{"formula": "AlSeO4F", "sg": "P-1", "case": "neutral vacant fluorine site (Vac(F)), 28-atom cell", "xc": "HSE06", "mean outward shift of the defect site's first shell of neighbours [Å]": 0.197}
{"formula": "Hf3Zr3C4N2", "sg": "P-3m1", "case": "neutral C-on-N antisite, 36-atom cell", "xc": "r²SCAN", "mean outward shift of the defect site's first shell of neighbours [Å]": -0.011, "largest shift of a host atom [Å]": 0.022}